Computed values

crystal, case, theory, remark, initial-state Bader charge of C (no core hole) [e], "Q_Bader of C (final state, incl. core-hole charge) [e]", increase in the adsorbate's Bader electron population with the core hole (an overestimate of the charge transfer), difference between the highest and lowest initial-state C 1s shifts of like atoms [eV]
"silanol-terminated SiO2 (α-cristobalite, (101) face) with 4.9 single ≡Si–OH sites per nm²", "C atom (in C6H17HfN2Se; bonded to 3 H and C; one of 2 alike) of the adsorbed product of the step O-Hf(NEtMe)3* + H2Se → O-Hf(NEtMe)2(SeH)* + HNEtMe (earlier: Hf(NEtMe)4 binds at O-H and loses NEtMe as HNEtMe), surface coverage 0.61 nm⁻²", r2SCAN on r2SCAN+rVV10 geometries, the product may have lower forms, -0.01, -1.06, 0.05, 0.14